Computed values

Compound; Space group; Method; Nearest neighbours (B–C) [Å]; Nearest neighbours (Th–C) [Å]
ThB2C; No. 166; r²SCAN; 1.50; 2.58